DFT (PBEsol) run on Sn2Ge2SSe3 (R3m), uniaxial [11-20] strain of +1.5% (remark: doubtful: it relaxed to a cell whose proportions differ from the given one's by over 8%) finished: energy relative to the unstrained cell = 1.062 meV/atom, uniaxial stress, positive in tension = 0.994 GPa
rVV10 run on InGaBi2S2 (Cm), +1.12% shear strain between [001] and [010] finished: energy relative to the unstrained cell = 0.176 meV/atom, shear stress = 0.166 GPa
GFN1-xTB (tight binding) run on anatase TiO2 (I41/amd), +1.5% uniaxial strain along [100] finished: energy relative to the unstrained cell = 0.602 meV/atom, uniaxial stress, positive in tension = 1.310 GPa
BLYP run on LaSe2 (lanthanum diselenide) (Immm), biaxial ε_∥ = +2.25%, (010) plane finished: energy relative to the unstrained cell = 6.705 meV/atom, mean in-plane stress, positive in tension = 1.430 GPa
DFT (PBEsol) run on Li4OBr2 (I4/mmm), uniaxial [110] strain of +0.75% finished: energy relative to the unstrained cell = 0.172 meV/atom, uniaxial stress, positive in tension = 0.499 GPa
DFT (PBEsol) run on KInO2 (P63/mmc), +2% biaxial strain in the (11-20) plane finished: energy relative to the unstrained cell = 6.305 meV/atom, mean in-plane stress, positive in tension = 3.418 GPa
r2SCAN meta-GGA run on AlP (aluminum monophosphide) (P4_2/mnm), biaxial ε_∥ = -1.5%, (100) plane finished: energy relative to the unstrained cell = 3.628 meV/atom, mean in-plane stress, positive in tension = -1.758 GPa
r2SCAN+D3(BJ) run on Hf3TiO8 (C2/m), (001) in-plane biaxial strain of -2.4%, no out-of-plane cell relaxation finished: energy relative to the unstrained cell = 23.67 meV/atom, mean in-plane stress, positive in tension = -13.39 GPa
PET-OMAD-S (machine-learned potential) run on AlBAs2 (P-4m2), (100) in-plane biaxial strain of -3%, no out-of-plane cell relaxation finished: energy relative to the unstrained cell = 24.82 meV/atom, mean in-plane stress, positive in tension = -7.891 GPa
DFT (PBEsol) run on Li2SnGeSe3S (Cm), +1.6% biaxial strain in the (100) plane finished: energy relative to the unstrained cell = 2.540 meV/atom, mean in-plane stress, positive in tension = 1.119 GPa
PET-OMat-S (machine-learned potential) run on Cd3ZnS3Te (P3m1), biaxial ε_∥ = +3%, (0001) plane finished: energy relative to the unstrained cell = 10.37 meV/atom, mean in-plane stress, positive in tension = 2.034 GPa
r2SCAN meta-GGA run on Ag2CdGeSe3Te (Cm), +1.6% biaxial strain in the (010) plane, other dimensions held finished: energy relative to the unstrained cell = 4.730 meV/atom, mean in-plane stress, positive in tension = 1.648 GPa
MACE-MPA-0+D3(BJ) (machine-learned potential) run on Ga4Te3Se (P3m1), +0.75% shear, axes [0001] and [11-20] finished: energy relative to the unstrained cell = 0.071 meV/atom, shear stress = 0.108 GPa
PBEsol+D4 run on rock-salt zinc monoxide, uniaxial [111] strain of -0.5% finished: energy relative to the unstrained cell = 0.168 meV/atom, uniaxial stress, positive in tension = -1.117 GPa
PET-OMat-S (machine-learned potential) run on SnSi2 (I4_1/amd), (001) in-plane biaxial strain of -2.25%, no out-of-plane cell relaxation finished: energy relative to the unstrained cell = 12.38 meV/atom, mean in-plane stress, positive in tension = -3.669 GPa
MEAM (force field) run on rock-salt aluminium nitride, (111) in-plane biaxial strain of -1.5%, no out-of-plane cell relaxation finished: energy relative to the unstrained cell = 9.341 meV/atom, mean in-plane stress, positive in tension = -12.16 GPa